{"compound": "densified glassy SiO2", "system": "one N2 molecule, at one cell's bottleneck, in a ring of 7 Si and 7 O atoms, centred 1.93 Å from the nearest atom of the undisturbed glass, closest contact N to O 2.45 Å, at the transition state", "method": "r2SCAN+rVV10", "remark": "the glass is a bond-switching model", "Bader charge q_mol of the molecule [e]": -0.03, "bond length r of the molecule [Å]": 1.112, "maximum displacement magnitude among the glass matrix atoms [Å]": 0.73, "deformation energy of the glass [eV]": 1.07}
{"compound": "P-doped amorphous SiO2 (PSG) with eight Si atoms for every P atom (simulation cell Si32P4O74)", "system": "one Cl2 molecule, at one cell's lowest site, centred 2.67 Å from the nearest atom of the undisturbed glass, closest contact Cl to O 2.84 Å, at rest", "method": "r2SCAN+rVV10", "remark": "the glass is a bond-switching model", "Bader charge q_mol of the molecule [e]": 0.00, "bond length r of the molecule [Å]": 1.970, "maximum displacement magnitude among the glass matrix atoms [Å]": 0.20, "deformation energy of the glass [eV]": 0.12}
{"compound": "methylated silica glass (SiCOH) with three Si atoms for every two methyl groups (simulation cell Si27C18O45H54)", "system": "one H2O molecule, at one cell's lowest site, centred 2.63 Å from the nearest atom of the undisturbed glass, closest contact H to O 2.05 Å, at rest", "method": "r2SCAN+rVV10", "remark": "the glass is a bond-switching model", "Bader charge q_mol of the molecule [e]": -0.01, "maximum intramolecular bond distance [Å]": 0.971, "maximum displacement magnitude among the glass matrix atoms [Å]": 0.36, "deformation energy of the glass [eV]": 0.03}
{"compound": "Si4O5N2 glass", "system": "one CH4 molecule, at one cell's lowest site, centred 2.63 Å from the nearest atom of the undisturbed glass, closest contact H to O 2.17 Å, at rest", "method": "r2SCAN+rVV10", "remark": "a learned potential made the glass", "Bader charge q_mol of the molecule [e]": 0.00, "maximum intramolecular bond distance [Å]": 1.092, "maximum displacement magnitude among the glass matrix atoms [Å]": 0.25, "deformation energy of the glass [eV]": 0.13}
{"compound": "a-SiCN:H (21 at.% H, Si46N32C26H28)", "system": "one NH3 molecule, at one cell's lowest site, centred 0.4 Å from the nearest atom of the undisturbed glass, closest contact N to Si 1.86 Å, at rest", "method": "r2SCAN+rVV10", "remark": "the glass is a bond-switching model; bonds of the glass change; for the intact gas, which may also react with the glass; counted from a lower form of the glass", "Bader charge q_mol of the molecule [e]": -0.02, "maximum intramolecular bond distance [Å]": 1.041, "maximum displacement magnitude among the glass matrix atoms [Å]": 3.17, "deformation energy of the glass [eV]": 0.64}
{"compound": "a-SiCN:H (39 at.% H, Si36N22C28H54)", "system": "one triplet O2 molecule, at one cell's lowest site, centred 2.89 Å from the nearest atom of the undisturbed glass, closest contact O to H 2.73 Å, at rest", "method": "r2SCAN+rVV10", "remark": "the glass is a bond-switching model; the search can miss sites where the gas takes an electron or reacts", "Bader charge q_mol of the molecule [e]": -0.02, "ratio of the molecule's spin magnetic moment to its gas-phase value": 0.99, "bond length r of the molecule [Å]": 1.226, "maximum displacement magnitude among the glass matrix atoms [Å]": 0.03, "deformation energy of the glass [eV]": 0.00}
{"compound": "amorphous hydrogenated silicon carbide (a-SiC:H) containing 42 at.% hydrogen (Si40C44H60 model)", "system": "one triplet O2 molecule, at one cell's bottleneck, centred 1.3 Å from the nearest atom of the undisturbed glass, closest contact O to H 2.06 Å, at the transition state", "method": "r2SCAN+rVV10", "remark": "the glass is a bond-switching model; the search can miss sites where the gas takes an electron or reacts", "Bader charge q_mol of the molecule [e]": -0.08, "ratio of the molecule's spin magnetic moment to its gas-phase value": 0.97, "bond length r of the molecule [Å]": 1.226, "maximum displacement magnitude among the glass matrix atoms [Å]": 1.36, "deformation energy of the glass [eV]": 0.34}
{"compound": "amorphous SiOC (9 at.% C, no H, modeled as Si42C10O64)", "system": "one NO molecule, at one cell's bottleneck, in a ring of 9 Si and 9 O atoms, centred 2.42 Å from the nearest atom of the undisturbed glass, closest contact N to O 2.52 Å, at the transition state", "method": "r2SCAN+rVV10", "remark": "the glass is a bond-switching model; the search can miss sites where the gas takes an electron or reacts", "Bader charge q_mol of the molecule [e]": -0.02, "ratio of the molecule's spin magnetic moment to its gas-phase value": 0.97, "bond length r of the molecule [Å]": 1.165, "maximum displacement magnitude among the glass matrix atoms [Å]": 0.18, "deformation energy of the glass [eV]": 0.09}
{"compound": "organosilicate glass (SiCOH) with CH2 as a quarter of its bridges (modelled as Si32C16O48H32)", "system": "one Cl2 molecule, at one cell's lowest site, centred 2.84 Å from the nearest atom of the undisturbed glass, closest contact Cl to O 2.66 Å, at rest", "method": "r2SCAN+rVV10", "remark": "the glass is a bond-switching model; for the intact gas, which may also react with the glass", "Bader charge q_mol of the molecule [e]": -0.04, "bond length r of the molecule [Å]": 1.997, "maximum displacement magnitude among the glass matrix atoms [Å]": 0.29, "deformation energy of the glass [eV]": 0.04}
{"compound": "amorphous SiOCN with 11% H (modelled as Si40O40N18C10H14)", "system": "one HCl molecule, at one cell's lowest site, centred 2.78 Å from the nearest atom of the undisturbed glass, closest contact H to O 1.80 Å, at rest", "method": "r2SCAN+rVV10", "remark": "the glass is a bond-switching model; for the intact gas, which may also react with the glass", "Bader charge q_mol of the molecule [e]": -0.01, "bond length r of the molecule [Å]": 1.304, "maximum displacement magnitude among the glass matrix atoms [Å]": 0.37, "deformation energy of the glass [eV]": 0.05}
{"compound": "hydrogenated amorphous silicon nitride (SiN:H) with 20% H (modelled as Si44N62H26)", "system": "one NH3 molecule, at one cell's bottleneck, in a ring of 8 Si and 8 N atoms, centred 1.26 Å from the nearest atom of the undisturbed glass, closest contact H to N 1.48 Å, at the transition state", "method": "r2SCAN+rVV10", "remark": "the glass is a bond-switching model; for the intact gas, which may also react with the glass", "Bader charge q_mol of the molecule [e]": -0.07, "maximum intramolecular bond distance [Å]": 1.061, "maximum displacement magnitude among the glass matrix atoms [Å]": 1.62, "deformation energy of the glass [eV]": 2.09}